Computed values

We ran PBEsol on Si: the Si(001) surface with 2 Cl and 2 H added, structure 08d47f and found that its energy from the start is 0.05 eV.